Computed values

Al4GaAg3Ca2 (P-4m2)
functional: DFT (r2SCAN)
average Bader volume of Ca: 14.8 Å3
average Bader volume of Ag: 30.8 Å3
average Bader volume of Ga: 25.4 Å3
average Bader volume of Al: 14.3 Å3